First-principles data

According to SOGGA, the (100) surface of Pd7Ni5 (C2/m) (10.9 Å film) (remark: doubtful: it includes the strain energy of another functional's geometry) has a γ_surf of 2.08 J/m^2.

According to DFT-PBEsol, the (11-20) surface of Y2Cu2GeSn (P3m1) (4.4 Å film) has a γ_surf of 1.41 J/m^2.

At the HSE12s level, a (1 0 0)-oriented surface of tetragonal RuRhNi2 (I-4m2, tetragonal) (3.6-Å-thick slab) (remark: doubtful: it includes the strain energy of another functional's geometry) shows a γ_surf of 2.57 J/m^2.

At the hybrid DFT (HSE06) level, a (1 1 0)-oriented surface of orthorhombic HfZrCoNi (Amm2, orthorhombic) (3.8-Å-thick slab) (remark: doubtful: it includes the strain energy of another functional's geometry) shows a γ_surf of 2.02 J/m^2.

According to DFT (r2SCAN), the (001) surface of Sc5Bi4Se (I4/mmm) (14.6 Å film) has a γ_surf of 0.53 J/m^2.

According to DFT (r2SCAN), the (110) surface of SrLaAgIn (F-43m) (11.0 Å film) has a γ_surf of 0.66 J/m^2.

At the DFT-PBEsol level, the (100) surface of ScAu8Ag2 (C2/m) (7.1 Å film) shows a γ_surf of 1.18 J/m^2.

According to hybrid DFT (HSE06), a (0 1 0)-oriented surface of monoclinic Mg6InGa5 (C2/m, monoclinic) (12.9-Å-thick slab) (remark: doubtful: it includes the strain energy of another functional's geometry) has a γ_surf of 0.70 J/m^2.